crystal	case	method	remark	result
H-terminated Ge(100)-(2×1), one H per surface dimer atom	GeH4 adsorbed, cell footprint 1.28 nm², gas pressure set to 10 Pa	transition-state theory on ωB97M-V//r2SCAN+rVV10	not checked against measurements	log10 θ_eq of the intact molecule at 250 °C, neglecting reactions -8.0
wz-ZnO with a cation-site Mg concentration of 16.7%	(0001) film, ε_xx = ε_yy = -3%, single SQS cell (Zn40Mg8O48)	r2SCAN+rVV10	not checked against measurements	piezoelectrically stiffened longitudinal sound velocity along the c axis 7.33 km/s
dipolar dissociation (DD) channel e⁻ + ZnH(CF3) → [CF3]⁻ + [ZnH]⁺ + e⁻ (gas phase)	-	B2GP-PLYP-D3(BJ)//ωB97X-D3(BJ)	not checked against measurements	thermochemical onset at 0 K 9.31 eV
bare ruthenium(0001)	tricarbonyl(trimethylenemethane)ruthenium adsorbed on a full inhibitor layer of hexanethiol (bound by HexSH → C6H13S* + ½ H2; 5.7 per nm²), less one molecule per cell,, lateral cell area: 1.57 nm²	r2SCAN+rVV10	-	minimum distance between hydrogen atoms of the molecule and hydrogen atoms of the inhibitors 2.26 angstrom; z(Ru, precursor) − z(top heavy atom, undisturbed layer) 1.6 angstrom; net Bader charge of the adsorbed molecule -0.01 e